- monoclinic CsAgS3 (C2/c), Sb at the S position (6-fold site), substituted fraction x = 1/24: DFT (r2SCAN) total spin magnetic moment of the cell 1 μ_B, maximum site-projected spin moment 0.233 μ_B
- hexagonal SrAl2As2 (P63/mmc), neutral vacancy on the Al sublattice, supercell size: 40 atoms: DFT-LDA (remark: doubtful) total spin magnetic moment of the cell 0.004 μ_B, maximum site-projected spin moment 0.000 μ_B
- rhombohedral Sb2Se2Te (R-3m), Ni at the Sb position, substituted fraction x = 1/26: DFT (PBEsol) (remark: doubtful: the moment doesn't fit the electron count, so bands are partly filled on this k-mesh) total spin magnetic moment of the cell 1.47 μ_B, maximum site-projected spin moment 0.894 μ_B
- Ti3Si5C8 (Pm), Al substituting for Si (site 4 of 5), 1 in 10: vdW-DF total spin magnetic moment of the cell 0.991 μ_B, maximum site-projected spin moment 0.202 μ_B
- triclinic TiAgF6 (P-1), neutral interstitial O atom, supercell size: 32 atoms: WC total spin magnetic moment of the cell 3.945 μ_B, maximum site-projected spin moment 0.567 μ_B
- monoclinic CaGa4O7 (C2/c), Ti at the Ga position (site 2 of 2), substituted fraction x = 1/8: DFT (PBEsol) (remark: doubtful) total spin magnetic moment of the cell 0.169 μ_B, maximum site-projected spin moment 0.118 μ_B
- β-Ga2O3, Ca at the Ga position (4-fold site), substituted fraction x = 1/12: DFT (r2SCAN) total spin magnetic moment of the cell 1 μ_B, maximum site-projected spin moment 0.193 μ_B
- wurtzite-derived Zn3MoN4, O at the N position (site 2 of 3), substituted fraction x = 1/16: DFT (r2SCAN) total spin magnetic moment of the cell 1 μ_B, maximum site-projected spin moment 0.650 μ_B
- Sr2GeO4 (P21/c), In substituting for Ge, 1 in 4: TASK total spin magnetic moment of the cell 1 μ_B, maximum site-projected spin moment 0.526 μ_B
- monoclinic SrWO4 (C2/c), Zr at the Sr position, substituted fraction x = 1/4: DFT (r2SCAN) (remark: doubtful: the moment doesn't fit the electron count, so bands are partly filled on this k-mesh) total spin magnetic moment of the cell 0.956 μ_B, maximum site-projected spin moment 0.287 μ_B
- M-YNbO4, Br at the O position (4-fold site), substituted fraction x = 1/16: WC total spin magnetic moment of the cell 1 μ_B, maximum site-projected spin moment 0.508 μ_B
- Chevrel phase PuMo6Se8, neutral vacancy on the Se sublattice (3-fold site), supercell size: 30 atoms: hybrid DFT (HSE06) total spin magnetic moment of the cell 10.31 μ_B, maximum site-projected spin moment 5.070 μ_B
- tetragonal Cs2NaAuF6 (I4/mmm), O at the F position (6-fold site), substituted fraction x = 1/18: DFT (r2SCAN) total spin magnetic moment of the cell 1 μ_B, maximum site-projected spin moment 0.675 μ_B
- alpha-GeSe (Pnma), Co substituting for Ge, 1 in 16: SOGGA11 total spin magnetic moment of the cell 2.954 μ_B, maximum site-projected spin moment 2.132 μ_B
- monoclinic ZnTiSiO5 (Cc), In at the Zn position, substituted fraction x = 1/4: WC total spin magnetic moment of the cell 0.996 μ_B, maximum site-projected spin moment 0.642 μ_B
- tetragonal Zr3GeO8 (I-42m), Ag at the Ge position, substituted fraction x = 1/4: r²SCAN+rVV10 total spin magnetic moment of the cell 1 μ_B, maximum site-projected spin moment 0.481 μ_B
- cubic Fr2AgInCl6 (Fm-3m), Mg at the In position, substituted fraction x = 1/4: hybrid DFT (HSE06) (remark: doubtful) total spin magnetic moment of the cell 1 μ_B
- tetragonal SrCaMnO4 (I4mm), neutral Ca-on-Mn antisite defect, supercell size: 28 atoms: optB88-vdW total spin magnetic moment of the cell 1 μ_B, maximum site-projected spin moment 2.373 μ_B
- high-pressure clinoenstatite (MgSiO3) (C2/c), B at the Si position, substituted fraction x = 1/8: LAK total spin magnetic moment of the cell 1 μ_B, maximum site-projected spin moment 0.700 μ_B
- monoclinic ZnN6 (C2), Tl at the Zn position, substituted fraction x = 1/4: DFT (PBEsol) total spin magnetic moment of the cell 0.994 μ_B, maximum site-projected spin moment 0.168 μ_B
- tetragonal CsCl2 (I4/mmm), neutral vacancy on the Cl sublattice (6-fold site), supercell size: 30 atoms: DFT (r2SCAN) total spin magnetic moment of the cell 1 μ_B, maximum site-projected spin moment 0.554 μ_B
- KMg2Cd2As3 (R-3m), neutral As vacancy (4-fold site), 32-atom cell: DFT (r2SCAN) (remark: doubtful: the moment doesn't fit the electron count, so bands are partly filled on this k-mesh) total spin magnetic moment of the cell 0.556 μ_B, maximum site-projected spin moment 0.043 μ_B
- alpha-Li3N, O at the N position, substituted fraction x = 1/8: WC (remark: doubtful: the moment doesn't fit the electron count, so bands are partly filled on this k-mesh) total spin magnetic moment of the cell 0.703 μ_B, maximum site-projected spin moment 0.011 μ_B
- monoclinic Sb3O4Cl (P2/c), neutral vacancy on the Sb sublattice (3-fold site), supercell size: 32 atoms: DFT (PBEsol) total spin magnetic moment of the cell 1 μ_B, maximum site-projected spin moment 0.130 μ_B
- delafossite AgInO2, Mn at the In position, substituted fraction x = 1/7: r²SCAN+rVV10 total spin magnetic moment of the cell 4 μ_B, maximum site-projected spin moment 3.509 μ_B
- tetragonal Ti2WAgAl8 (P4mm), Ge at the Al position (next to 8 Al and 4 W), substituted fraction x = 1/16: DFT (r2SCAN) (remark: doubtful: two programs disagree under PBEsol) total spin magnetic moment of the cell 0.000 μ_B
- tetragonal La2NbO5 (I4/m), Fe at the Nb position, substituted fraction x = 1/4: r²SCAN+rVV10 total spin magnetic moment of the cell 3 μ_B, maximum site-projected spin moment 2.453 μ_B
- monoclinic Ba2V3O9 (P21), Mo at the vanadium position (site 2 of 3), substituted fraction x = 1/6: DFT (PBEsol) total spin magnetic moment of the cell 3 μ_B, maximum site-projected spin moment 1.118 μ_B
- monoclinic AsOF (P21/c), P at the O position, P doping level: 12.5%: BEEF-vdW total spin magnetic moment of the cell 1 μ_B, maximum site-projected spin moment 0.385 μ_B
- monoclinic Li4Sr3Ge2N6 (C2/m), neutral vacancy on the N sublattice (4-fold site), supercell size: 45 atoms: DFT-LDA total spin magnetic moment of the cell 0.964 μ_B
- trigonal Mg2Zn6S5Se3 (P3m1), Ga at the Zn position (site 3 of 6), substituted fraction x = 1/18: DFT (PBEsol) (remark: doubtful: the moment doesn't fit the electron count, so bands are partly filled on this k-mesh) total spin magnetic moment of the cell 0.875 μ_B, maximum site-projected spin moment 0.207 μ_B
- monoclinic In5Ga2P3As4 (Cm), neutral vacancy on the In sublattice (site 3 of 5), supercell size: 42 atoms: DFT-LDA (remark: doubtful) total spin magnetic moment of the cell 0.498 μ_B, maximum site-projected spin moment 0.059 μ_B